crystal & space group & method & lowest optical phonon at the zone centre (negative if imaginary) [cm⁻¹] \\
\hline
hexagonal lanthanum sesquioxide & P-3m1, no. 164 & r2SCAN meta-GGA & 102.2 \\